DFT results

We ran r²SCAN+rVV10 on the band of the bend of OH bonded to Si (mixed with the Si-O stretch of OH bonded to Si; motion of the slab's own bonds; the lower in wavenumber of 2 such; 2 modes per cell) at the reacting site before the step O-Hf(C5H5)(OH)2* + H2O → O-Hf(OH)3* + CpH (earlier: HfCp(NMe2)3 binds at O-H and loses NMe2 as HNMe2, then H2O replaces the grafted group's NMe2 with OH, releasing HNMe2 (twice)) on hydroxylated (101) face of α-cristobalite SiO2 with 4.9 OH nm⁻² present as single silanols (supercell cross-section 1.6 nm²) (remark: such values missed their lab check in r2SCAN+rVV10) and found that its intensity-weighted average harmonic wavenumber is 1002 1/cm.